NbMoRuCo (F-43m), +2.4% uniaxial strain along [111], other dimensions held by SevenNet-0 (machine-learned potential) => strain-induced change in total energy 8.071 meV/atom, uniaxial stress (tension positive) 7.151 GPa
Rb2Cu2STe (Amm2), +3% uniaxial strain along [010] by DFT (PBEsol) => strain-induced change in total energy 1.219 meV/atom, uniaxial stress (tension positive) 0.556 GPa
Pb5SnS5Se (Pm), -1% uniaxial strain parallel to [100] by MS-PBEl => strain-induced change in total energy 0.396 meV/atom, uniaxial stress (tension positive) -0.394 GPa
NaYCo4O8 (F-43m), (001) plane strained biaxially by -1% by PET-OMat-S (machine-learned potential) => strain-induced change in total energy 0.415 meV/atom, direction-averaged in-plane stress σip (positive for tension) -0.747 GPa
ZrSnS2Se2 (Cm), +3% biaxial strain in the (010) plane by PET-MAD-S 1.6 (machine-learned potential) => strain-induced change in total energy 11.47 meV/atom, direction-averaged in-plane stress σip (positive for tension) 2.334 GPa
stannite CuMn2InSe4, +0.5% uniaxial strain parallel to [110] by MACE-MPA-0 (machine-learned potential) => strain-induced change in total energy 0.079 meV/atom, uniaxial stress (tension positive) 0.194 GPa
Hg3Be2S5 (R3m), -2% uniaxial strain parallel to [0001] by PET-OMat-S (machine-learned potential) => strain-induced change in total energy 3.014 meV/atom, uniaxial stress (tension positive) -2.163 GPa
antiferrodistortive SrTiO3, (001) biaxial strain, ε∥ = -3%, ε⊥ = 0 by DFT-LDA => strain-induced change in total energy 31.46 meV/atom, direction-averaged in-plane stress σip (positive for tension) -15.63 GPa
Ta3MoN2 (P3m1), (0001) plane strained biaxially by +3% by PET-MAD-S 1.6 (machine-learned potential) => strain-induced change in total energy 23.73 meV/atom, direction-averaged in-plane stress σip (positive for tension) 9.341 GPa
Co3Ni3GeSi5 (Pmm2), (001) biaxial strain, ε∥ = -1.5%, ε⊥ = 0 by PET-OMat-S (machine-learned potential) => strain-induced change in total energy 6.580 meV/atom, direction-averaged in-plane stress σip (positive for tension) -6.220 GPa
AlWTiHf2N5 (Imm2), -2% uniaxial strain parallel to [010] by PET-OMat-S (machine-learned potential) => strain-induced change in total energy 6.701 meV/atom, uniaxial stress (tension positive) -10.74 GPa
Co2NiAl (Fm-3m), +1.6% uniaxial strain along [111] by PET-OMat-S (machine-learned potential) => strain-induced change in total energy 3.077 meV/atom, uniaxial stress (tension positive) 5.358 GPa
In5GaP4Sb2 (Pmm2), (010) plane strained biaxially by -0.8% by DFT (PBEsol) => strain-induced change in total energy 1.274 meV/atom, direction-averaged in-plane stress σip (positive for tension) -0.913 GPa
C10H10F6ClN2P (C2/m), shear strain of +1.5% between the [100] and [010] directions by rVV10 => strain-induced change in total energy 0.009 meV/atom, shearing stress 0.018 GPa
Li2Si3O7 (Pbcm), -1.6% uniaxial strain parallel to [100] by PET-OMat-S (machine-learned potential) => strain-induced change in total energy 0.858 meV/atom, uniaxial stress (tension positive) -1.392 GPa
LiLa2FeO6 (R-3), -3% biaxial strain in the (11-20) plane, other dimensions held by MACE-MPA-0 (machine-learned potential) (remark: not the ground state) => strain-induced change in total energy 18.81 meV/atom, direction-averaged in-plane stress σip (positive for tension) -9.079 GPa
In5P2Bi2Sb (C2), (001) biaxial strain, ε∥ = +1.5%, ε⊥ = 0 by SG4 => strain-induced change in total energy 4.499 meV/atom, direction-averaged in-plane stress σip (positive for tension) 1.490 GPa
Ti3Nb2C4 (C2/m), (010) plane strained biaxially by -3.6% by PET-OMat-S (machine-learned potential) => strain-induced change in total energy 47.90 meV/atom, direction-averaged in-plane stress σip (positive for tension) -19.32 GPa
WTe2 (P-6m2), (0001) plane strained biaxially by -0.5% by r2SCAN+rVV10 => strain-induced change in total energy 0.651 meV/atom, direction-averaged in-plane stress σip (positive for tension) -0.772 GPa
Fe3Al2Si (P-3m1), (0001) plane strained biaxially by +2% by SevenNet-l3i5 (machine-learned potential) => strain-induced change in total energy 13.04 meV/atom, direction-averaged in-plane stress σip (positive for tension) 9.050 GPa
Na4AlGaF10 (C2/m), shear strain of +5.4% between the [100] and [010] directions by PET-OMat-S (machine-learned potential) => strain-induced change in total energy 2.043 meV/atom, shearing stress 0.913 GPa
CrCu3 (Pmmn), +2% biaxial strain in the (001) plane, other dimensions held by PET-OMat-S (machine-learned potential) => strain-induced change in total energy 8.536 meV/atom, direction-averaged in-plane stress σip (positive for tension) 5.441 GPa
C10H12N2O8S2 (P-1), +2% biaxial strain in the (001) plane, other dimensions held by rVV10 => strain-induced change in total energy 0.887 meV/atom, direction-averaged in-plane stress σip (positive for tension) 0.621 GPa
GaB5P6 (P3m1), -1.5% biaxial strain in the (10-10) plane by SevenNet-l3i5 (machine-learned potential) => strain-induced change in total energy 4.958 meV/atom, direction-averaged in-plane stress σip (positive for tension) -4.231 GPa
InN, shear strain of +1.5% between the [11-20] and [1-100] directions by vdW-DF3-opt1 => strain-induced change in total energy 0.556 meV/atom, shearing stress 0.771 GPa
Ni2CoCuIn2 (P3m1), -1.5% biaxial strain in the (0001) plane by SevenNet-l3i5 (machine-learned potential) => strain-induced change in total energy 5.065 meV/atom, direction-averaged in-plane stress σip (positive for tension) -3.881 GPa
TiNi2Si6 (Immm), (010) plane strained biaxially by -2% by MACE-MPA-0 (machine-learned potential) => strain-induced change in total energy 4.536 meV/atom, direction-averaged in-plane stress σip (positive for tension) -2.625 GPa
Sc6RuTe2 (P-62m), uniaxial strain ∥ [1-100]: -2.25%, transverse dimensions constant by MACE-MPA-0 (machine-learned potential) => strain-induced change in total energy 3.391 meV/atom, uniaxial stress (tension positive) -2.240 GPa
Sr2Ni2SnSi3 (Cm), +0.75% uniaxial strain parallel to [100] by MACE-MPA-0 (machine-learned potential) => strain-induced change in total energy 0.357 meV/atom, uniaxial stress (tension positive) 0.756 GPa
CoPdNi4 (C2/m), -3% uniaxial strain along [100] by EAM (force field) => strain-induced change in total energy 3.164 meV/atom, uniaxial stress (tension positive) -2.712 GPa
SrGe2I6 (C2/m), +2% biaxial strain in the (001) plane, other dimensions held by r2SCAN+rVV10 => strain-induced change in total energy 3.045 meV/atom, direction-averaged in-plane stress σip (positive for tension) 0.644 GPa
KBe2F5 (C2), +0.5% uniaxial strain parallel to [001] by r2SCAN meta-GGA => strain-induced change in total energy -0.064 meV/atom, uniaxial stress (tension positive) 0.108 GPa